{"formula": "zinc-blende SnC", "sg": "F-43m", "xc": "PBEsol", "volume [Å³/atom]": 15.9}
{"formula": "B2GeO6Pb", "sg": "#148", "case": "(0001) plane strained biaxially by -1.5%, remaining dimensions unchanged", "xc": "PBEsol", "calculated smallest direct gap [eV]": 4.170}
{"formula": "antiperovskite CCo3Zn", "xc": "PBEsol", "density of states within about 0.2 eV of the Fermi level [states/eV per atom]": 0.822, "spin polarisation near the Fermi level [%]": -54.38, "largest spin moment on one atom [μB]": 0.363}
{"formula": "Hg4S2SeTe", "sg": "#8", "xc": "PBEsol", "volume [Å³/atom]": 28.5}